DFT results

| Compound | Symmetry | Functional | Density ρ [g cm⁻³] | Decomposition energy (negative if stable) [meV/atom] | E_coh [eV per atom] |
|---|---|---|---|---|---|
| ordered Hg0.2Cd0.8Te | R3m, No. 160 | r²SCAN | 6.07 | 1 | 2.10 |